Calculated properties

Formula, Case, Functional, Remark, Transition-state energy (relative to the separated reactants) [eV], Activation barrier (from the adsorbed state) [eV], "Shift of the transition-state energy by the inhibitor (inhibited less uninhibited surface, each at its best site) [eV]"
a-SiO2 with a surface OH coverage of 4.1 per nm², "reaction O-H* + Ru(tmm)(CO)3 → O-Ru(CO)3(tmm·H)* (Ru(tmm)(CO)3 = tricarbonyl(trimethylenemethane)ruthenium) at a full inhibitor layer of phenol (bound by phenol + OH* → C6H5O* + H2O; 4.1 per nm²), less one molecule per cell,, 1.45 nm² periodic slab model", rev-vdW-DF2//r2SCAN+rVV10, "not checked against measurements; from a constrained structure, not a true saddle; one patch of a glass that a learned potential made; the slab has a lower form", 1.48, 2.03, 1.24